{"compound": "CH2(ads) on Ru(0001) at a preadsorbed 1,5-COD coverage of 1.3 nm⁻²", "system": "1.59 nm² cell, cod: 1,5-cyclooctadiene", "method": "rev-vdW-DF2", "remark": "this method missed its lab check on clean surfaces; the clean surface's cell may differ in width", "change in adsorption energy relative to the clean surface (positive = weaker binding) [eV]": 0.06}
{"compound": "OH* on PhEt-covered Mo(321) (1.2 PhEt nm⁻²)", "system": "1.67 nm² cell, PhEt: ethylbenzene", "method": "RPBE//rev-vdW-DF2", "remark": "the same calculation in rev-vdW-DF2 missed its lab check on clean surfaces; the clean surface's cell may differ in width", "change in adsorption energy relative to the clean surface (positive = weaker binding) [eV]": 0.03}
{"compound": "MoO2Cl2 adsorbed on Si-terminated Mo3Si(110) precovered with 3.7 N(CH3)2 per nm²", "system": "1.35 nm² cell", "method": "optB88-vdW//rev-vdW-DF2", "remark": "the same calculation in rev-vdW-DF2 missed its lab check on clean surfaces; the layer rearranges into a higher form than its reference, and a lower one may exist; it may split as it lands; the search may have missed a lower arrangement of the layer", "change in adsorption energy relative to the clean surface (positive = weaker binding) [eV]": 0.42}
{"compound": "SiH3Cl adsorbed on Si-terminated IrSi(011) (axes b < a < c) precovered with 2.5 CH2CHCH2 per nm²", "system": "simulation cell of 1.57 nm² in the surface plane", "method": "RPBE//rev-vdW-DF2", "remark": "the same calculation in rev-vdW-DF2 missed its lab check on clean surfaces; an adsorbed state may be short-lived", "change in adsorption energy relative to the clean surface (positive = weaker binding) [eV]": 0.00}
{"compound": "TaBr5 adsorbed on Al-terminated Al3Ta(110) precovered with 7.2 CH3 per nm²", "system": "1.4 nm² cell", "method": "rev-vdW-DF2", "remark": "this method missed its lab check on clean surfaces; an adsorbed state may be short-lived; the layer has a lower arrangement that the search missed; it binds differently on the clean surface", "change in adsorption energy relative to the clean surface (positive = weaker binding) [eV]": 1.88}
{"compound": "AlH3(N(CH3)3) adsorbed on Al/Ni-terminated NiAl(110) precovered with 3.7 (Cp) per nm²", "system": "simulation cell of 1.64 nm² in the surface plane", "method": "optB88-vdW//rev-vdW-DF2", "remark": "the same calculation in rev-vdW-DF2 missed its lab check on clean surfaces; the layer rearranges into a higher form than its reference, and a lower one may exist; the clean surface's cell may differ in width", "change in adsorption energy relative to the clean surface (positive = weaker binding) [eV]": 0.59}
{"compound": "SiH3* on Si-terminated tetragonal WSi2(112) with O* preadsorbed at 14.5 nm⁻²", "system": "simulation cell of 1.24 nm² in the surface plane", "method": "RPBE//rev-vdW-DF2", "remark": "the same calculation in rev-vdW-DF2 missed its lab check on clean surfaces; the surface itself rearranges; an adsorbed state may be short-lived; the layer has a lower arrangement that the search missed; may include a further rebuilding of the surface", "change in adsorption energy relative to the clean surface (positive = weaker binding) [eV]": 1.20}
{"compound": "SiHCl3 adsorbed on Co/Si-terminated CoSi(100) precovered with 8.5 Cl per nm²", "system": "1.17 nm² cell", "method": "optB88-vdW//rev-vdW-DF2", "remark": "the same calculation in rev-vdW-DF2 missed its lab check on clean surfaces; the surface itself rearranges; a pose with a barely broken bond is lower; an adsorbed state may be short-lived; it may split as it lands; it binds differently on the clean surface", "change in adsorption energy relative to the clean surface (positive = weaker binding) [eV]": 0.71}
{"compound": "HCOOH on Ir(211) at an initial Cp coverage of 1.6 nm⁻²", "system": "simulation cell of 1.82 nm² in the surface plane", "method": "RPBE//rev-vdW-DF2", "remark": "the same calculation in rev-vdW-DF2 missed its lab check on clean surfaces; the clean surface's cell may differ in width", "change in adsorption energy relative to the clean surface (positive = weaker binding) [eV]": 0.15}
{"compound": "SiH2I2* on CsCl-structured RuSi(110), Ru/Si-terminated, precovered with 7.2 Cl nm⁻²", "system": "simulation cell of 0.97 nm² in the surface plane", "method": "r2SCAN+rVV10//rev-vdW-DF2", "remark": "the same calculation in rev-vdW-DF2 missed its lab check on clean surfaces; the layer rearranges into a higher form than its reference, and a lower one may exist; an adsorbed state may be short-lived; it may split as it lands; it binds differently on the clean surface", "change in adsorption energy relative to the clean surface (positive = weaker binding) [eV]": 1.26}
{"compound": "SiHCl2 adsorbed on Si-terminated CoSi2(111) precovered with 1.3 iPr-amd per nm²", "system": "1.49 nm² cell, iPr-amd: N,N'-diisopropylacetamidinate", "method": "rev-vdW-DF2", "remark": "this method missed its lab check on clean surfaces; the clean surface's cell may differ in width", "change in adsorption energy relative to the clean surface (positive = weaker binding) [eV]": -0.10}
{"compound": "NH3 on Me-amd-precovered Rh(111) (2.5 Me-amd/nm²)", "system": "1.57 nm² cell, Me-amd: N,N'-dimethylacetamidinate", "method": "r2SCAN+rVV10//rev-vdW-DF2", "remark": "the same calculation in rev-vdW-DF2 missed its lab check on clean surfaces; the slab's lower magnetic state isn't used; the clean surface's cell may differ in width", "change in adsorption energy relative to the clean surface (positive = weaker binding) [eV]": 0.28}
{"compound": "SiHCl3(ads) on TiSi2(111) (C54 phase, Si-terminated, precovered with CH3 at 8.8 × 10¹⁴ cm⁻²)", "system": "simulation cell of 1.36 nm² in the surface plane", "method": "optB88-vdW//rev-vdW-DF2", "remark": "the same calculation in rev-vdW-DF2 missed its lab check on clean surfaces; the surface itself rearranges; a pose with a barely broken bond is lower; an adsorbed state may be short-lived; may include a further rebuilding of the surface", "change in adsorption energy relative to the clean surface (positive = weaker binding) [eV]": -0.03}
{"compound": "SiH3CH3 adsorbed on Br-precovered (6.5 nm⁻²) Si-terminated NbSi2(10-12)", "system": "simulation cell of 1.53 nm² in the surface plane", "method": "r2SCAN+rVV10//rev-vdW-DF2", "remark": "the same calculation in rev-vdW-DF2 missed its lab check on clean surfaces; the surface itself rearranges; an adsorbed state may be short-lived; it binds differently on the clean surface", "change in adsorption energy relative to the clean surface (positive = weaker binding) [eV]": 0.62}
{"compound": "TaCl5 adsorbed on Si-terminated TaSi2(10-12) precovered with 6.5 CH3 per nm²", "system": "1.53 nm² cell", "method": "optB88-vdW//rev-vdW-DF2", "remark": "the same calculation in rev-vdW-DF2 missed its lab check on clean surfaces; the surface itself rearranges; the clean surface was searched harder than the layer; it binds differently on the clean surface", "change in adsorption energy relative to the clean surface (positive = weaker binding) [eV]": 0.84}